- GeAs₄Te₇ (P3̄m1): r²SCAN computed Kane energy at the minimum direct band gap 6.17 eV, computed energy of the absorption threshold above the fundamental gap 0.16 eV
- BaSbO₃ (R3̄): r2SCAN+rVV10 volume 15 Å^3/atom
- BiAl₂S₄ (P4/nnc): HSE06 computed direct gap E_g^dir 3.50 eV
- Li₇AuN₂ (Cmmm): HSE06 computed energy gap 0.3 eV